ωB97M-V//ωB97X-D3(BJ) run on post-reactive complex in the gas-phase reaction of IrCl(CO)3 with CH3OH to give Ir(CH3O)(CO)3 and HCl, multiplicity: singlet (remark: not checked against measurements) finished: 298 K enthalpy referenced to the isolated reactants = 51.8 kJ/mol